{"compound": "zinc-blende Si0.5Ge0.5(110) slab", "system": "film thickness: 4.0 Å, termination: H", "method": "r²SCAN", "E_surf with the bulk solid and H2 molecules as reference states [J/m2]": 0.224}